Computed values

CrMoFe2As4 [Pm] by PBEsol -> electronic DOS in a window of about ±0.2 eV centered on the Fermi energy 0.645 states/eV per atom, degree of spin polarisation around E_F -55.74 %, largest atomic spin magnetic moment 1.620 μB